First-principles data

When cubic GaMn3 in Fm-3m, cubic is calculated with DFT (r2SCAN), the density of states at the Fermi energy is 0.58 per eV per atom.
When orthorhombic Na2BO3H in Pnma, orthorhombic is calculated with DFT (r2SCAN), the conduction-band density-of-states effective mass is 0.52 m_e, the conduction band effective density of states N_c at room temperature is 9.5e+18 cm^-3, the energy difference between the first and second conduction bands is 1.06 eV, the valence-band hole effective mass is 3.6 m_e, the hole density-of-states effective mass is 6.9 m_e and the VB effective density of states at room temperature is 4.5e+20 cm^-3.
When cubic Cs2ZnFeC6N6 in Fm-3m, cubic is calculated with DFT (r2SCAN), the hull distance is 11 meV atom⁻¹, the E_coh is 5.34 eV atom⁻¹ and the ρ_calc is 3.25 g/cm³.
We ran DFT (r2SCAN) on trigonal ordered Hf0.25Zr0.75Al2 in P3m1, trigonal and found that its elastic stiffness C11 is 264 GPa, its elastic stiffness C12 is 50.9 GPa, its elastic stiffness C13 is 59.6 GPa, its elastic stiffness C33 is 243 GPa, its elastic stiffness C44 is 96.9 GPa and its elastic stiffness C14 is -1.2 GPa.
When monoclinic ZnTlCsF4 in P21/m, monoclinic is calculated with DFT (r2SCAN), the conduction-band density-of-states effective mass is 1.8 m_e, the conduction band effective density of states N_c at room temperature is 5.9e+19 cm^-3, the energy difference between the first and second conduction bands is 0.52 eV, the valence-band hole effective mass is 4.9 m_e, the hole density-of-states effective mass is 9.6 m_e and the VB effective density of states at room temperature is 7.5e+20 cm^-3.
When tetragonal CoPrSb2 in P4/nmm, tetragonal is calculated with DFT (r2SCAN) (remark: 4f levels left out), the density of states at the Fermi energy including spin-orbit interaction is 0.40 per eV per atom.
When hexagonal GaEuGe in P63/mmc, hexagonal is calculated with DFT (r2SCAN), the R(450 nm) is 44 %, the R(550 nm) is 47 %, the R(633 nm) is 47 % and the R(650 nm) is 47 %.
We ran r²SCAN+U on SrMnO(BO3) in Pnma and found that its 3d orbital population per Mn atom (occupied states) is 4.9, its mean energy of the filled manganese 3d states measured from the valence band edge is -3.59 eV, its 2p orbital population per B atom (occupied states) is 1.0, its mean energy of the filled boron 2p states measured from the valence band edge is -5.31 eV, its 2p orbital population per O atom (occupied states) is 5.1 and its mean energy of the filled oxygen 2p states measured from the valence band edge is -3.51 eV.
When Ca6Al2N in I4/mmm is calculated with DFT (r2SCAN), the 3p orbital population per Al atom (occupied states) is 3.4, the centroid of the occupied Al 3p PDOS (E_F = 0) is -0.87 eV, the 2p orbital population per N atom (occupied states) is 4.9 and the centroid of the occupied N 2p PDOS (E_F = 0) is -2.75 eV.
We ran DFT (r2SCAN) on PdCu6Au in P-6m2 and found that its absorption cross section per particle volume (C_abs/V) for a small sphere immersed in water, 400 to 700 nm is 22 μm²/μm³ and its absorption cross section per particle volume (C_abs/V) for a small sphere immersed in water, 700 to 1350 nm is 3.8 μm²/μm³.
We ran r²SCAN+rVV10 on monoclinic VTeSe4 in C2/m, monoclinic and found that its bulk modulus K is 34 GPa.
We ran r²SCAN+rVV10 on orthorhombic PtLa3Sb in Pnma, orthorhombic and found that its ρλ figure of merit along the worst transport axis is 64.5 ×10⁻¹⁶ Ω m².